Computed values

Ba₄BrHN₂ [#166], (112̄0) surface plane, 6.0 Å thick film; HISS; E_vac − E_CBM: 1.22 eV
MgS₃Se₃Zn₅ [#8]; MACE-MPA-0 (machine-learned potential); formation enthalpy: -0.85 eV atom⁻¹
Sc₆Se₅Si [#12], (010) surface plane, 17.2 Å thick film; r2SCAN+D3(BJ)-ATM; γ_surf: 1.06 J/m2
ZrMnZn4 [F-43m]; r²SCAN; V/N: 15.1 Å3/atom
C₂Mo₂V [#166], (112̄0) surface plane, 5.9 Å thick film; GGA-PBEsol; electron work function: 4.16 eV
Co₂₆Pb [#225]; PBEsol+DMFT; largest paramagnetic-state d-shell local moment at long times: 0.922 μ_B; max. instantaneous d moment: 1.675 μ_B
RbKPb2I6 [R3], Te substituting for I (site 1 of 2), 1 in 18; GGA-PBEsol; energy of substitution: 2.25 eV
C₂FeMgO₆ [#148]; r²SCAN; near-Fermi-level density of states (DOS, window half-width ≈ 0.4 eV): 0.277 states/eV per atom; spin polarisation near the Fermi level: -100 %; highest spin magnetic moment among all atomic sites: 3.598 μ_B
CaPt₄Sn₂Y [#187], Au(Pt) center (next to 3 Ca, 4 Pt, 3 Sn and 1 Y), 1 out of 16; rev-vdW-DF2 (remark: doubtful: it includes the strain energy of another functional's geometry); energy of substitution: 0.24 eV
AsAu₅Mg [#123], Ag(Au) center (10-fold site), 1 out of 20; r²SCAN; cell parameter a: 4.130 angstrom; c-axis lattice parameter: 7.622 angstrom; mean dopant-site bond length (CN = 10): 2.907 angstrom; atomic volume change ΔΩ/Ω0: -0.052 %
Pt₄S₅Te₃ [#6], 2D sheet, 1-layer slab; r2SCAN+D3(BJ)-ATM+SOC (remark: doubtful); ionisation energy: 5.05 eV
Co₄O₈Sr [#166], neutral Coᵢ center, simulation box of 26 atoms; r2SCAN+rVV10; near-Fermi-level density of states (DOS, window half-width ≈ 0.4 eV): 0.378 states/eV per atom; spin polarisation near the Fermi level: -59.85 %; total spin magnetic moment of the cell: 5 μ_B; highest spin magnetic moment among all atomic sites: 2.441 μ_B
PtSe₄Te, 2D sheet; r²SCAN; computed widest band gap in the vicinity of the Fermi level: 0.686 eV; computed occupied-unoccupied gap: 0.686 eV
As₄PdPt [#14], (001) surface plane, 9.0 Å thick film; r²SCAN; γ_surf: 1.05 J/m2
SrCaSi4 [I-4m2], Zr substituting for Ca, 1 in 5; r²SCAN; near-Fermi-level density of states (DOS, window half-width ≈ 0.4 eV): 0.278 states/eV per atom
Ca₂Pd₉Zr [#123], neutral V(Ca) center, 24-atom supercell, elemental reference states; GGA-PBEsol; energy of formation: 3.96 eV